Simulation summary

Within HSE06, double perovskite Ba2NiMoO6 [Fm-3m] is found to have a formation enthalpy of -2.39 eV per atom.
Within r²SCAN+rVV10, Rb2ThI6 [Fm-3m] is found to have a ρ of 4.63 g/cm^3, an energy relative to competing phases of 30 meV per atom and an atomisation energy per atom of 3.41 eV per atom.
Li7O2Br3 [I4/mmm] was studied in PBE, where its formation enthalpy equals -1.53 eV per atom.
Within r²SCAN+rVV10, Cr2ReO6 [P4_2/mnm] is found to have a formation enthalpy of -2.17 eV per atom.